Simulation summary

Q: What does BLYP give for LuRhF6 in R-3?
A: The formation energy is -3.0 eV/atom.

Task: estimate the optB88-vdW result for TaAg2Ga3 in P4mm (remark: doubtful).
Answer: density of states within about 0.2 eV of the Fermi level 0.450 states/eV per atom

Task: estimate the r2SCAN meta-GGA result for Heusler Ni2MnSb in Fm-3m, cubic.
Answer: magnetic moment 1.1 μB/atom
When it is measured, the saturation moment per atom is 0.88 μB (L21, spontaneous magnetisation at 4.2 or 5 K).

Task: estimate the DFT (PBEsol) result for Au3Cu in Pmm2.
Answer: theoretical band gap 0.0 eV
In the lab, Au3Cu (ordered L1_2, Pm-3m) shows a band gap of 0 eV (metallic, no gap).

Task: estimate the HSE06 hybrid DFT result for ordered Sc0.5Ga0.5N in P4/nmm, tetragonal.
Answer: theoretical smallest direct gap 1.497 eV

Q: What does HSE06 hybrid DFT give for inverse spinel Fe3O4 (under uniaxial strain of -1.5% in the [001] direction)?
A: The theoretical band gap is 0.0 eV.

Q: What does vdW-DF-cx give for Ta2WSnS8 in P3m1?
A: The density of states within about 0.4 eV of the Fermi level is 0.375 states/eV per atom.

Task: estimate the DFT (PBEsol) result for Hf4N2AsSb in P-6m2, hexagonal.
Answer: bulk modulus 180 GPa